First-principles data

- metatelluric acid (H$_2$TeO$_4$) (P2$_1$/c): r²SCAN+rVV10 E$_{hull}$ 0.0 meV/atom, atomisation energy per atom 3.71 eV/atom, D$_{calc}$ 4.87 g/cm3, ΔE$_f$ with SOC -1.042 eV/atom
- (103)-oriented GdRu$_2$P$_2$ surface (I4/mmm), outermost layer Ru, subsurface P: r2SCAN meta-GGA out-of-plane displacement of outer ruthenium atoms (positive away from the slab centre) -0.22 Å
- zinc-blende Ge$_{0.5}$Si$_{0.5}$, Al on the Ge site (Al$_{Ge}$): r²SCAN with HSE06 band edges (0/-) defect level above the top of the valence band 0.03 eV, (0/-) defect level below the bottom of the conduction band 1.07 eV
- holmium tritelluride (HoTe$_3$) (Cmcm): r²SCAN+rVV10 (remark: 4f levels left out) computed single-layer band gap 0.00 eV